- VCrLa2S6 (space group P21/c): r2SCAN shifted to the HSE06 gap long-wavelength limit of the optical refractive index n_∞ 2.84, high-frequency relative permittivity 8.08, index of refraction at 589 nm 3.35, long-wavelength birefringence 0.141, Δn at 589 nm 0.336, photon energy hν at the 1 per micron onset of direct absorption 1.95 eV
- NbBiO4 (space group C2/c): r2SCAN shifted to the HSE06 gap+SOC long-wavelength limit of the optical refractive index n_∞ 2.46, high-frequency relative permittivity 6.06, index of refraction at 589 nm 2.59, long-wavelength birefringence 0.163, Δn at 589 nm 0.217, Abbe value 15
- SrYbCN2Br2 (space group Cm): r2SCAN shifted to the HSE06 gap+SOC long-wavelength limit of the optical refractive index n_∞ 1.91, high-frequency relative permittivity 3.64, index of refraction at 589 nm 2.00, long-wavelength birefringence 0.221, Δn at 589 nm 0.246, photon energy hν at the 1 per micron onset of direct absorption 2.71 eV
- C15H9Br3N2O2 (space group P1): r2SCAN+rVV10 shifted to the HSE06 gap long-wavelength limit of the optical refractive index n_∞ 1.84, high-frequency relative permittivity 3.38, index of refraction at 589 nm 1.90, long-wavelength birefringence 0.227, Δn at 589 nm 0.258, Abbe value 19
- SnFeCu2Se4 (space group I-42m): r2SCAN shifted to the HSE06 gap long-wavelength limit of the optical refractive index n_∞ 3.34, high-frequency relative permittivity 11.1, index of refraction at 589 nm 3.25, long-wavelength birefringence 0.115, Δn at 589 nm 0.979, photon energy hν at the 1 per micron onset of direct absorption 1.07 eV
- PbLiNaBr4 (space group Imma): r2SCAN shifted to the HSE06 gap+SOC long-wavelength limit of the optical refractive index n_∞ 1.97, high-frequency relative permittivity 3.86, index of refraction at 589 nm 2.05, long-wavelength birefringence 0.026, Δn at 589 nm 0.034, Abbe value 14
- Mg2SeBr2 (space group P-3m1): r2SCAN+rVV10 shifted to the HSE06 gap long-wavelength limit of the optical refractive index n_∞ 2.05, high-frequency relative permittivity 4.19, index of refraction at 589 nm 2.11, long-wavelength birefringence 0.038, Δn at 589 nm 0.048, Abbe value 25
- Mn2MgCs3Cl9 (space group R3m): r2SCAN+U+rVV10 shifted to the HSE06 gap long-wavelength limit of the optical refractive index n_∞ 1.73, high-frequency relative permittivity 2.98, index of refraction at 589 nm 1.75, long-wavelength birefringence 0.010, Δn at 589 nm 0.011, Abbe value 47
- AcNa5O4 (space group C2/m): r2SCAN shifted to the HSE06 gap long-wavelength limit of the optical refractive index n_∞ 1.75, high-frequency relative permittivity 3.08, index of refraction at 589 nm 1.79, long-wavelength birefringence 0.040, Δn at 589 nm 0.046, Abbe value 26
- C18H24CuN2O16S2 (space group P-1): r2SCAN+rVV10 shifted to the HSE06 gap long-wavelength limit of the optical refractive index n_∞ 1.64, high-frequency relative permittivity 2.70, index of refraction at 589 nm 1.66, long-wavelength birefringence 0.193, Δn at 589 nm 0.206, Abbe value 46
- NaGaH3BP2O10 (space group C2/c): r2SCAN shifted to the HSE06 gap long-wavelength limit of the optical refractive index n_∞ 1.60, high-frequency relative permittivity 2.56, index of refraction at 589 nm 1.61, long-wavelength birefringence 0.047, Δn at 589 nm 0.048, Abbe value 89
- K2PbZn2Se4 (space group C2/m): r2SCAN+rVV10 shifted to the HSE06 gap long-wavelength limit of the optical refractive index n_∞ 2.49, high-frequency relative permittivity 6.20, index of refraction at 589 nm 2.70, long-wavelength birefringence 0.073, Δn at 589 nm 0.091, photon energy hν at the 1 per micron onset of direct absorption 2.74 eV